1. Sr5As2OS (space group P4/mmm), (101) surface, ending in Sr over As and, on the other side, ending in Sr2O over Sr: r2SCAN+rVV10 mean E_surf 0.90 J/m^2, average of the principal surface stresses (mean of both faces, tension positive) 0.1 N/m
2. Sm3InS6 (space group Pnnm), (110) surface, ending in InS2 (out of In2S2) over S and, on the other side, ending in S over In (out of In2S2) and S: r²SCAN mean E_surf 0.73 J/m^2, filled surface-state position with respect to the VB maximum 0.83 eV, average of the principal surface stresses (mean of both faces, tension positive) 1.2 N/m
3. Ir3LaSi7 (space group No. 167), (11-23) surface, Si termination above La and, on the other side, Si termination above 2 Si: r²SCAN mean E_surf 1.42 J/m^2, average of the principal surface stresses (mean of both faces, tension positive) 2.4 N/m
4. MoZrP (space group No. 189), (11-20) surface, Mo termination above 2 Zr and, on the other side, 2 Mo termination above 3 P: r²SCAN mean E_surf 2.51 J/m^2, average of the principal surface stresses (mean of both faces, tension positive) 1.7 N/m
5. Pb2Bi2Te5 (space group P-3m1), (10-11) surface, ending in Te over Te, Pb, Bi, Pb, Te and Te and, on the other side, ending in Te over Bi and Te: r2SCAN+rVV10 mean E_surf 0.51 J/m^2, average of the principal surface stresses (mean of both faces, tension positive) 0.5 N/m
6. ruthenium arsenide (space group No. 62), (100) surface, 2 Ru termination above As and, on the other side, As termination above As: r²SCAN mean E_surf 2.05 J/m^2, average of the principal surface stresses (mean of both faces, tension positive) 2.0 N/m
7. Be2Ge2As3P (space group C2), (110) surface, ending in half a plane of As over Be and, on the other side, ending in half a plane of As over Be, As and Ge: r²SCAN mean E_surf 1.11 J/m^2, unoccupied surface-state position below the conduction band edge 0.68 eV, average of the principal surface stresses (mean of both faces, tension positive) 2.6 N/m
8. IrSr4O6 (space group No. 167), (10-11) surface, O termination above 2 Sr and, on the other side, Sr termination above 2 O: r²SCAN mean E_surf 1.18 J/m^2, average of the principal surface stresses (mean of both faces, tension positive) 0.4 N/m
9. SnAu3Mg2La3 (space group No. 38), (001) surface, Au termination above 2 Mg and, on the other side, 2 Au termination above La: r²SCAN mean E_surf 0.90 J/m^2, average of the principal surface stresses (mean of both faces, tension positive) 0.3 N/m
10. Al2Cu2SeS3 (space group No. 5), (20-1) surface, S termination above Al and, on the other side, Cu termination above S: r²SCAN mean E_surf 0.58 J/m^2, average of the principal surface stresses (mean of both faces, tension positive) -0.2 N/m
11. MAX-phase GaTi2C, (10-11) surface, C termination above Ga and, on the other side, Ga termination above Ti: r²SCAN mean E_surf 2.38 J/m^2, average of the principal surface stresses (mean of both faces, tension positive) 0.8 N/m
12. ZnRh2YCa (space group No. 44), (011) surface, a half-occupied layer of Zn termination above Rh and Ca and, on the other side, a half-occupied layer of Zn termination above Rh and Y: r²SCAN mean E_surf 1.26 J/m^2, average of the principal surface stresses (mean of both faces, tension positive) 0.8 N/m
13. Ti3Sn (space group Pm-3m), (100) surface, ending in 2 Ti over TiSn and, on the other side, ending in TiSn over 2 Ti: r²SCAN mean E_surf 1.65 J/m^2, average of the principal surface stresses (mean of both faces, tension positive) 2.3 N/m
14. CuMg4O5 (space group I4/mmm), (001) surface, ending in MgO over CuO and, on the other side, ending in MgO over MgO, MgO and CuO: r²SCAN mean E_surf 1.05 J/m^2, average of the principal surface stresses (mean of both faces, tension positive) 3.3 N/m
15. AlB2-type MgB2 (space group P6/mmm), (10-10) surface, ending in Mg over B and, on the other side, ending in B over B: r²SCAN mean E_surf 2.29 J/m^2, average of the principal surface stresses (mean of both faces, tension positive) 0.0 N/m
16. PuRh2Si2 (space group I4/mmm), (101) surface, ending in Pu over Rh and, on the other side, ending in Rh over Si: r²SCAN mean E_surf 1.98 J/m^2, average of the principal surface stresses (mean of both faces, tension positive) 1.1 N/m